When Ba2NiRh [R3m] is calculated with r²SCAN, the formation energy is -0.18 eV/atom.
When Hf3Cu4 [#139] is calculated with r²SCAN, the density is 11.82 g/cm³, the energy above competing phases is 38 meV/atom, the cohesive energy is 5.13 eV/atom and the states at Fermi level is 0.37 per eV per atom.
We ran r²SCAN on wurtzite lithium chloride and found that its bulk modulus is 26 GPa. Experimentally, LiCl (NaCl structure, Fm-3m) has a bulk modulus of 29.7 GPa (298 K, adiabatic).
We ran r2SCAN+rVV10 on the (100) surface of CaMgTl [Pnma] and found that its work function is 2.78 eV.
We ran r²SCAN on erbium orthovanadate [#141] and found that its shear modulus is 57 GPa and its Young's modulus is 151 GPa.
When Cu2MgSiSe4 [Pmn21] is calculated with the study of doping limits (r2SCAN+rVV10, against HSE06's band edges), the n-type doping limit below the conduction-band bottom is 1.381 eV and the p-type doping limit above the valence-band top is 0.01 eV.
We ran r²SCAN on NaTc3P2 [#12] and found that its volume is 17.0 Å³/atom.
When Nb3Mo3Al2 [#155] is calculated with r²SCAN (remark: 49% if the elements aren't told apart), the share of the equilibrium shape on its main form of face is 24.7 %.